DFT results

According to PBEsol, a kink in the step along [011] on the (100) surface of Al [Fm-3m, No. 225] (kinked (11 -2 1) surface without reconstruction, kink separation 8.5 Å, terraces of width 10.4 Å, 11-coordinate aluminum atom counting bonds up to 3.41 Å) has an outward displacement from the bulk position normal to the vicinal surface of 0.03 Å and a mean signed deviation of bond lengths from their bulk values of 0.1 %.